Computed values

formula  case  theory  remark  In 3d XPS binding energy shift vs. the mean over In atoms in the defect-free film [eV]
amorphous InGaZnO4 (cooled at 3 K/ps)  In atom (neighbours O at 2.16, 2.23, 2.26, 2.27 and 2.29 Å; H at 1.80 Å; nearest metal Ga at 3.17 Å; 1.8 Å from the defect) at an O vacancy holding one H (charge -1; as H on metal; the missing O was bonded to 3 In; nearest metals In at 1.6 Å, In at 2.1 Å, In at 2.2 Å, Ga at 2.9 Å and Ga at 3.5 Å)  LAK ΔSCF on r2SCAN geometries  not checked against measurements; a learned potential made the glass; metals trap two of the electrons, and in HSE06 such forms are almost never as stable as charge +1; without the cell's charged background, about 0.2 eV higher per unit of positive charge  0.03